| Formula | Symmetry | System | Theory | Remark | Result |
|---|---|---|---|---|---|
| gaseous TiCp(OH)2 | - | name: (cyclopentadienyl)dihydroxotitanium | binary-encounter-Bethe (BEB) theory on G0W0 levels//ωB97X-D3(BJ) | not checked against measurements | 50 eV total electron ionisation (EI) cross-section 18.7 Å²; 70 eV total electron ionisation (EI) cross-section 20.0 Å²; 100 eV total electron ionisation (EI) cross-section 19.7 Å²; 200 eV total electron ionisation (EI) cross-section 16.0 Å²; 500 eV total electron ionisation (EI) cross-section 9.59 Å²; 1000 eV total electron ionisation (EI) cross-section 5.87 Å² |
| perovskite-phase CaTiO3 with 1 zinc substituted for titanium and 1 oxygen vacancy for every 8 formula units | - | lowest arrangement found, stress-free, space group P1 | r²SCAN+rVV10 | not checked against measurements | average bond length d_av of Ca 2.455 Å; shortest Ca–X bond (X = any bonded atom) 2.265 Å; Ca effective coordination number 7.3; maximum Ca displacement from the ideal position 0.34 Å; average bond length d_av of Ti 1.942 Å; shortest Ti–X bond (X = any bonded atom) 1.742 Å |
| 4H-SiC(0001):H (1 ML H on the top Si layer) after substitution of 9.2 H nm⁻² by Br | - | 0.98 nm² cell | r²SCAN+rVV10 | a rebuilt layer, which a real surface needn't reach; on the hexagonally stacked one of this polytype's two terraces; this method missed its lab check on level shifts | ΔV_vac relative to the unmodified surface, referenced to the bulk-like potential in the slab interior 0.31 eV |
| MoC | P-6m2 | Si migration by the vacancy mechanism, on Mo's site, paired with a vacancy of Mo | optB86b-vdW on r²SCAN geometries | not checked against measurements | solute–vacancy binding energy (positive = attractive) 0.85 eV |
| the gas-phase protolysis Rh(CH2CHCH2)3 + CH3CH2OH → Rh(CH2CHCH2)2(CH3CH2O) + CH3CHCH2 | - | - | transition-state theory with Eckart tunneling on ωB97M-V//ωB97X-D3(BJ) | this method missed its lab check on rates | log10 of the per-collision reaction probability at 100 °C in the high-pressure limit -13.8; log10 of the per-collision reaction probability at 200 °C in the high-pressure limit -12.2; log10 of the per-collision reaction probability at 300 °C in the high-pressure limit -11.2; log10 of the per-collision reaction probability at 400 °C in the high-pressure limit -10.4 |
| zirconium trialuminide | I4/mmm | D023 structure, in shear on (001) along [010], other stresses relaxed | RPBE | - | shear stress (true) at 28% applied shear strain 4.34 GPa |
| a-InGaZnO (In:Ga:Zn = 1:3:6) | - | O atom (bonded to 1 In, 2 Ga and 1 Zn; to 1 In, 1 Ga and 2 Zn without the defect; 3.72 Å from the defect) at an O vacancy (charge +2; the missing O was bonded to 2 Ga and 1 Zn; nearest metals Ga at 2.0 Å, Zn at 2.5 Å, Zn at 3.1 Å, Ga at 3.2 Å and Zn at 3.4 Å) | LAK on r²SCAN geometries | such values missed their lab check; a learned potential made the glass; includes a lasting rearrangement of the glass | electric quadrupole coupling constant C_Q of the O-17 nucleus 2.46 MHz |
| cubic Y2O3 | Ia-3 | N on O's site, net spin 2 μB at charge +3 and 1 μB at charge +2 | r²SCAN + one-dimensional multiphonon theory with HSE06 coupling | it has rearranged away from the named sites; one charge is never the lowest (negative U); the host also self-traps holes; the repulsion is overstated; such values missed their lab check badly, and real capture can be far faster | hole capture cross section by direct multiphonon emission at 300 K for the defect in charge state +2 7.6e-24 cm² |